DFT results

Crystal & Symmetry & Method & Result \\
\hline
SnAuAgBaSe$_{4}$ & C2, No. 5 & r2SCAN+SOC & spin-splitting energy ΔE (VB) 0.00 meV; linear-in-k valence-band spin-splitting parameter 0.15 eV Å; conduction-electron spin splitting 0.00 meV; spin-splitting parameter α of the conduction band 0.17 eV Å \\
LaAg$_{2}$KCl$_{6}$ & R3, No. 146 & r2SCAN+SOC & spin-splitting energy ΔE (VB) 7 meV; conduction-electron spin splitting 0.00 meV \\
β-stannous pyrophosphate & - & r2SCAN+SOC & spin-splitting energy ΔE (VB) 0.00 meV; linear-in-k valence-band spin-splitting parameter 0.00 eV Å; conduction-electron spin splitting 0.00 meV; spin-splitting parameter α of the conduction band 0.00 eV Å \\
AgTlRbCl$_{3}$ & P2$_{1}$/m, No. 11 & r2SCAN+SOC & spin-splitting energy ΔE (VB) 0.00 meV; linear-in-k valence-band spin-splitting parameter 0.00 eV Å; conduction-electron spin splitting 0.00 meV; spin-splitting parameter α of the conduction band 0.00 eV Å \\